Calculated properties

Ta2V4RhNi (space group Pm) by AM05 (remark: doubtful: it includes the strain energy of another functional's geometry) => mixing enthalpy with respect to Pm-3 V6RhNi and Pm-3 Ta6RhNi 32.62 meV/atom